DFT results

With PBE0@PBE, we obtain for Cd3SSeTe [Imm2] a calculated smallest valence-to-conduction band gap at the same k-point of 1.799 eV.